Simulation summary

- Al3In2GaSe6, 2D form: PBEsol (remark: doubtful: it includes the strain energy of another functional's geometry) mixing energy relative to isostructural In5GaSe6 and Al5GaSe6 sheets -15.82 meV/atom